Computed values

formula & symmetry & method & remark & E_f [eV atom⁻¹] \\
\hline
Sn2Cu3Pd3 & Pmm2, No. 25 & LDA & doubtful: it includes the strain energy of another functional's geometry & -0.3 \\
Al6WTa & P4/mmm, No. 123 & PET-OMAD-S (machine-learned potential) & - & -0.2 \\